DFT results

| compound | space group | case | method | result |
|---|---|---|---|---|
| MoSTe | #160 | +1% uniaxial strain along [1-100] | HSE06@PBE | theoretical smallest direct gap 1.827 eV |
| RbSn₂N₃O₁₂ | #148 | - | r2SCAN meta-GGA | hole mass (harmonic mean over directions) 2.780 m_e |